SrAuO$_2$ [C2/m, No. 12] was studied in DFT (r2SCAN), where its theoretical density equals 8.31 g/cc, its energy relative to competing phases equals 49 meV atom⁻¹ and its cohesive energy per atom equals 4.41 eV/atom. Ti$_4$SiN$_3$ [P6$_3$/mmc, No. 194] was studied in DFT (r2SCAN), where its G-modulus equals 151 GPa and its modulus of elasticity in tension equals 371 GPa. MnPd5H4 [Cmmm] was studied in DFT (r2SCAN), where its heat of formation equals -0.20 eV/atom. MgPtO3 [R3c] was studied in DFT (r2SCAN), where its G-modulus equals 95 GPa and its modulus of elasticity in tension equals 247 GPa. orthorhombic CsCaI3 [Pnma] was studied in hybrid DFT (HSE06), where its theoretical min. direct gap equals 4.68 eV. Ca$_4$Mg$_3$H$_{14}$ [P-62m, No. 189] was studied in the RPA on a reaction (on r2SCAN's orbitals), where its RPA H$_2$ release energy equals 0.82 eV per molecule. Within HSE06 under pressure (with r2SCAN+rVV10's cells and pressures), Rb$_3$DyO$_3$ [C2/m, No. 12] (remark: 4f levels left out) is found to have a change in the lowest direct HSE06 energy gap per unit volumetric strain of -1.72 eV. Within DFT (r2SCAN), the (010) surface of Sr8Bi4O17 [Cm] is found to have a surface energy of 0.84 J/m².